an O vacancy with added N near the interface of amorphous SiO2 on amorphous InGaZnO4, 3.3 Å into the amorphous InGaZnO4 from interface 1
functional: HISS
remark: one site in one model; a metastable level in HSE06; the same calculation in HSE06 missed its lab check
transition level above valence band of amorphous InGaZnO4 (0/-1): 2.29 eV